DFT results

r²SCAN+rVV10 run on fluorinated β-Ga2O3(010), with 11.6 F per nm², ligand transfer F* + TiBr4 → Br* + TiFBr3, which hands Br to a top Ga atom (originally bonded to 3 F and 2 O), 1.37 nm² cell (remark: the surface is metastable, as it has a lower form) finished: Br-Ga separation at the saddle point (bond formed in the reaction) = 2.37 Å, Ti-F separation at the saddle point (bond formed in the reaction) = 3.00 Å, Ti-Br separation at the saddle point (bond broken in the reaction) = 2.78 Å, ν_imag of the transition state (lower bound) = 14 1/cm